Simulation summary

C at the Σ5 (310)[001] symmetric tilt grain boundary in bcc W, interstitial, 3.15 solute atoms per nm² by r2SCAN (remark: the solute changed the boundary's structure) -> nearest-neighbour C–W spacing (minimum) 2.26 angstrom, q_Bader(C solute) -1.60 e, grain boundary expansion relative to the clean boundary, measured along the boundary normal 0.06 angstrom